strontium calcium antimonide SrCaSb (space group I4/mmm) by r2SCAN+rVV10 → mean phonon frequency (Sr) 97 cm-1, mean phonon frequency (Ca) 159 cm-1, mean phonon frequency (Sb) 92 cm-1
Bi8Se7 (space group P-3m1) by r2SCAN+rVV10 → mean phonon frequency (Bi) 73 cm-1, mean phonon frequency (Se) 116 cm-1
CdC2O4 (space group P21/c) by DFT (r2SCAN) → mean phonon frequency (Cd) 120 cm-1, mean phonon frequency (C) 968 cm-1, mean phonon frequency (O) 515 cm-1
hafnium vanadium oxide HfV2O7 (space group Pa-3) by DFT (r2SCAN) → mean phonon frequency (Hf) 145 cm-1, mean phonon frequency (V) 437 cm-1, mean phonon frequency (O) 411 cm-1
Rb2CdP2O7 (space group P2_1/c) by DFT (r2SCAN) → mean phonon frequency (Rb) 79 cm-1, mean phonon frequency (Cd) 127 cm-1, mean phonon frequency (P) 629 cm-1, mean phonon frequency (O) 492 cm-1
holmium iridium germanide HoIrGe2 (space group Immm) by DFT (r2SCAN) → mean phonon frequency (Ho) 96 cm-1, mean phonon frequency (Ir) 129 cm-1, mean phonon frequency (Ge) 182 cm-1
rock-salt BaSe (space group Fm-3m) by r2SCAN+rVV10 → mean phonon frequency (Ba) 87 cm-1, mean phonon frequency (Se) 109 cm-1
CoGeO3 (space group C2/c) by r2SCAN+U → mean phonon frequency (Co) 206 cm-1, mean phonon frequency (Ge) 295 cm-1, mean phonon frequency (O) 476 cm-1